HSE06 run on BeZn₂SeTe₂ (P3m1) finished: mean atomic volume = 24.8 Å3/atom
MACE-MPA-0 (machine-learned potential) run on HfAu₄Hg (C2/m) (remark: doubtful: it relaxed to a cell whose proportions differ from the given one's by over 8%) finished: mean atomic volume = 19.5 Å3/atom